Simulation summary

crystal, case, theory, outward z-displacement of SiCl at time 10.17 fs [angstrom], outward z-displacement of SiCl at time 21.46 fs [angstrom], outward z-displacement of SiCl at time 36.68 fs [angstrom], outward z-displacement of SiCl at time 53.64 fs [angstrom], outward z-displacement of SiCl at time 78.43 fs [angstrom], outward z-displacement of SiCl at time 106.38 fs [angstrom]
chlorine-terminated silicon (111) surface with one Cl on each topmost atom, "recoil ejection of SiCl from the surface, single trajectory, recoil energy 8.435 eV, whole SiCl group kicked along the outward surface normal, 3 Si–Si bonds to the surface, group's Si atom 2.06 Å below the topmost atom, 1.15 nm² cell, 0 K", r2SCAN molecular dynamics, 0.51, 1.01, 1.56, 2.02, 2.55, 3.03